First-principles data

## AuGeSb in F-43m, ε_[110] = +3%, uniaxial
HSE06 hybrid DFT results
D(E) averaged from about 0.2 eV below to about 0.2 eV above E<sub>F</sub>: 0.197 states/eV per atom
mean magnitude of the group velocity on the Fermi surface: 8.903 10⁵ m/s

## Al<sub>4</sub>CuNb<sub>5</sub> in P4/mmm, +0.8% isotropic strain within the (110) plane
DFT (PBEsol) results
D(E) averaged from about 0.2 eV below to about 0.2 eV above E<sub>F</sub>: 0.585 states/eV per atom
total energy per atom referenced to zero strain: 0.172 meV atom⁻¹
⟨σ<sub>∥</sub>⟩ (tension positive): 0.403 GPa

## AgAuPt<sub>8</sub> in P2/m
DFT (PBEsol) results
D(E) averaged from about 0.2 eV below to about 0.2 eV above E<sub>F</sub>: 1.388 states/eV per atom

## DyLi2Pb in Fm-3m, on the lattice of DyPd2Pb
HISS results
D(E) averaged from about 0.2 eV below to about 0.2 eV above E<sub>F</sub>: 0.051 states/eV per atom
spin polarisation of the electronic states near the Fermi level: 47.97 %
maximum atom-resolved spin moment: 4.031 Bohr magnetons

## AlTa<sub>2</sub>V<sub>3</sub> in P4/mmm
MS2 results
D(E) averaged from about 0.2 eV below to about 0.2 eV above E<sub>F</sub>: 0.998 states/eV per atom

## ordered In<sub>0.5</sub>Al<sub>0.5</sub>S in R-3m
r2SCAN meta-GGA results
D(E) averaged from about 0.2 eV below to about 0.2 eV above E<sub>F</sub>: 0.063 states/eV per atom
G<sub>H</sub>: 24.67 GPa
Young's modulus (Voigt–Reuss–Hill average): 65.42 GPa
elastic stiffness c11: 119.7 GPa
elastic stiffness c12: 37.97 GPa
elastic stiffness c13: 31.60 GPa

## Ni<sub>3</sub>PtSi<sub>2</sub> in P-6m2, pressure: 3 GPa
HSE06 hybrid DFT results
D(E) averaged from about 0.2 eV below to about 0.2 eV above E<sub>F</sub>: 0.332 states/eV per atom

## LuB2C2 in P4/mbm, on the lattice of YB2C2
DFT (PBEsol) results
D(E) averaged from about 0.2 eV below to about 0.2 eV above E<sub>F</sub>: 0.168 states/eV per atom

## NbO<sub>4</sub>Zr in R-3m, ε_[0001] = -1%, uniaxial
DFT (PBEsol) results
D(E) averaged from about 0.2 eV below to about 0.2 eV above E<sub>F</sub>: 0.946 states/eV per atom
total energy per atom referenced to zero strain: 0.134 meV atom⁻¹
tension-positive uniaxial stress: -1.121 GPa

## AlSr<sub>2</sub>Zn<sub>3</sub> in P-6m2, -1% isotropic strain within the (11-20) plane
DFT (PBEsol) results
D(E) averaged from about 0.2 eV below to about 0.2 eV above E<sub>F</sub>: 0.662 states/eV per atom
⟨σ<sub>∥</sub>⟩ (tension positive): -0.833 GPa

## Ca<sub>2</sub>O<sub>6</sub>TaZr in Fm-3m
HSEsol+SOC results
D(E) averaged from about 0.2 eV below to about 0.2 eV above E<sub>F</sub>: 0.171 states/eV per atom

## C<sub>3</sub>Hf<sub>5</sub>SiTa in P3m1
HSE06 hybrid DFT results
D(E) averaged from about 0.2 eV below to about 0.2 eV above E<sub>F</sub>: 0.267 states/eV per atom